Calculated properties

Ni diffusion along the (11-24)[1-100] symmetric tilt grain boundary in hcp Ru
functional: PBEsol
remark: the same calculation in r2SCAN missed its lab check
Ni–V pair migration energy along [1-100] (Ru sites): 2.03 eV
Ni–V pair migration energy along [22-4-3] (Ru sites): 1.75 eV
Em(Ni_i) along [1-100], interstitial or interstitialcy: 2.32 eV
Em(Ni_i) along [22-4-3], interstitial or interstitialcy: 1.98 eV